Calculated properties

With r2SCAN meta-GGA, we obtain for the (100) surface plane of AsGaIn₄P₄ (I4̄m2, tetragonal) (8.2 Å thick film) a conduction band minimum below the vacuum level of 3.9 eV.